DFT results

Calculations on Cu4InGaAl2S8 (space group #38) (under uniaxial strain of +2% in the [100] direction) with PBEsol+D3 yield a theoretical bandgap energy of 0.75 eV. With DFT-HSE06, we obtain for ZrNiCuSi2 (space group I-4m2) a theoretical bandgap energy of 0.00 eV. With evGW@r²SCAN, we obtain for SO2 (space group Aea2) (at 0.5 GPa) a theoretical bandgap energy of 7.79 eV. Calculations on Ni3AuInBi intermetallic (space group #187) with HISS+SOC yield a theoretical bandgap energy of 0.00 eV. Calculations on the strontium nickel ruthenium germanide SrNiRuGe2 (space group #119) (biaxially strained by +1.6% in the (100) plane, cell otherwise fixed) with DFT-PBEsol yield a theoretical bandgap energy of 0.00 eV. With DFT-r2SCAN, we obtain for lithium orthoniobate (Li3NbO4) (space group #217) a theoretical bandgap energy of 4.48 eV. Calculations on TaS (space group P63/mmc) with DFT-HSE06 yield a theoretical bandgap energy of 0.00 eV. Calculations on La3Y2AlO9 (space group P3m1) (on the lattice of La3Y2ScO9) with DFT-HSE06 yield a theoretical bandgap energy of 3.82 eV. With OFR2, we obtain for CrAu2Ni intermetallic (space group #119) a theoretical bandgap energy of 0.00 eV. Calculations on LaSc3As4Se4 (space group Pm) (on the lattice of LaSc3As4Te4) with DFT-HSE06 yield a theoretical bandgap energy of 0.58 eV. Calculations on Sc4RhCo2Hg (space group R-3m) (+2.4% biaxial strain in the (0001) plane) with DFT-HSE06 yield a theoretical bandgap energy of 0.00 eV. Calculations on PtCuPTe2 (space group Cmc21) with mBEEF yield a theoretical bandgap energy of 0.00 eV. Calculations on HfTiCr4 (space group Pmma) (-1.5% uniaxial strain along [100]) with DFT-PBEsol yield a theoretical bandgap energy of 0.00 eV. Calculations on RbCdCl2Br (space group #123) (+2% [001] uniaxial strain, lateral dimensions fixed) with r²SCAN0 yield a theoretical bandgap energy of 3.86 eV. Calculations on the magnesium cadmium selenide Mg3Cd4Se7 (space group #160) with DFT-PBEsol yield a theoretical bandgap energy of 0.90 eV. Calculations on C8H7NO2 (space group #4) with vdW-DF2 yield a theoretical bandgap energy of 2.52 eV.